B6N5P [Cm], +2% biaxial strain in the (010) plane by GFN1-xTB (tight binding) (remark: doubtful) => direction-averaged hole mass mh (harmonic mean) 0.581 m_e
InAlO3 [Imma], at 9 GPa by PBE0@PBE => calculated band-gap energy 4.6 eV
ZrSiO4 [F-43m, No. 216] by DFT (r2SCAN) => calculated band-gap energy 5.5 eV [observed: ZrSiO4 (body-centred tetragonal, I41/amd): band gap = 6.5 eV (approximate experimental value)]
MoH (molybdenum hydride) [P4_2/mmc, No. 131] by WC => calculated band-gap energy 0.0 eV
RbNaO [P4/nmm] by DFT-PBEsol => calculated band-gap energy 0.9 eV
In3Al2NP4 [R3m] by PET-OMAD-S (machine-learned potential) => Debye temperature from elastic wave velocities 348.3 K
HfTaNb2N4 [P3m1], P3m1 order with 10% unlike pairs by PET-OMat-S (machine-learned potential) => Voigt–Reuss–Hill shear modulus 163.7 GPa, Hill-averaged Young's modulus 418.5 GPa, max. Γ phonon freq. (computed cell) 654.0 1/cm, E_rel (reference: P-6m2 ordering, 40% unlike pairs) 2.509 meV atom⁻¹
wurtzite CdTe [P6_3mc, No. 186], (0001) biaxial strain, ε∥ = +1.6%, ε⊥ = 0 by Stillinger-Weber (force field) => lowest optical-branch frequency at the BZ center (negative for an imaginary mode) 47.36 1/cm
Sc2AlN3 (scandium aluminum nitride) [I4/mmm, No. 139], (110) biaxial strain, ε = -2.4% by DFT-PBE (remark: without LO-TO splitting) => highest phonon wavenumber at q = 0 (without LO–TO splitting) 746 1/cm
Co2CaCO [Fmmm, No. 69] by PET-OMat-S (machine-learned potential) (remark: doubtful: it relaxed to a cell whose proportions differ from the given one's by over 8%) => lowest optical-branch frequency at the BZ center (negative for an imaginary mode) -154.8 1/cm
TiCoCu2 [P4mm], at 6 GPa by DFT-PBEsol => lattice parameter a 3.005 Å, c 5.193 Å, theoretical density 8.280 g/cm^3, mean nearest-neighbor separation 2.426 Å, shortest Cu–neighbor distance in the first coordination shell 2.428 Å, largest Cu–ligand distance in the first coordination shell 3.005 Å
SnGeSiN4 [Pm, No. 6] by PET-OMAD-S (machine-learned potential) => V/N 13 Å³/atom